Q: What does PBEsol give for BiInO₄ (space group Cmcm, #63) (remark: without LO-TO splitting)?
A: The highest zone-center phonon is 650 cm⁻¹.

Task: estimate the PBEsol result for FeHfIrZn (space group F4̄3m, #216) (lattice parameters set to TiFeIrZn values) (remark: without LO-TO splitting).
Answer: highest zone-center phonon 242 cm⁻¹

Task: estimate the WC result for AuCrS2 (space group R-3m).
Answer: largest spin moment on one atom 2.858 μB

Task: estimate the r2SCAN result for MoMn4 (space group I4/m) (remark: doubtful).
Answer: formation energy 0.18 eV per atom